First-principles data

Cu2GaInO4 (P-3m1), (11-20) surface, 4.7 Å film; DFT-PBEsol; E_vac − E_CBM 4.35 eV
orthorhombic tantalum pentoxide(0 1 0) surface (Pmmn), slab thickness = 6.6 Å; HSE06@PBE; E_vac − E_CBM 3.10 eV; vs measured: Ta2O5 (phase not stated): electron affinity 3.3 eV
monoclinic Ge2N4Si(0 1 0) surface (P21/m), slab thickness = 4.5 Å; vdW-DF-C09; E_vac − E_CBM 5.46 eV
ordered ZrSeTe0.25S0.75, two-dimensional structure; DFT-r2SCAN (remark: doubtful); E_vac − E_CBM 5.19 eV
C2K2Pt, (11-20)-cut slab, thickness ≈ 10 Å, indices referred to the ordered cell; HSE06@PBE; E_vac − E_CBM 1.45 eV
LiCaN (Pnma), (010) surface, 7.3 Å film; HSE06@PBE; E_vac − E_CBM 2.12 eV
orthorhombic BiCuSeTe(0 1 0) surface (Pmc21), slab thickness = 4.4 Å; DFT-PBE; E_vac − E_CBM 3.78 eV
ordered GaSe0.5S0.5, v_Ga (q = 0) defect (next to 1 Ga and 3 Se) in a sheet, 36-site supercell; DFT-PBE (remark: doubtful); E_vac − E_CBM 5.75 eV
Ga5P4As (Imm2), (100) surface, 3.9 Å film; HSE06@PBE; E_vac − E_CBM 3.44 eV
Hf2S6Zr, two-dimensional structure; DFT-PBE; E_vac − E_CBM 5.20 eV
rhombohedral BrKO3(11-20) surface (R3m), slab thickness = 14.8 Å; DFT-r2SCAN; E_vac − E_CBM 2.25 eV
PtS (P42/mmc), (101) surface, 12.1 Å film; DFT-r2SCAN; E_vac − E_CBM 4.91 eV